compound & symmetry & method & result \\
\hline
Cr3TeI7 & P3m1 & HSE06 & computed Eg^dir 1.60 eV; computed Eg (with SOC) 1.01 eV \\
NaRhGeO4 & Imma & r²SCAN shifted to the HSE06 gap & zero-frequency electronic refractive index 2.08; electronic dielectric constant 4.31; refractive index at a wavelength of 589 nm 2.14; Δn (long-wavelength limit) 0.188; optical anisotropy Δn (589 nm) 0.229; Abbe number 23 \\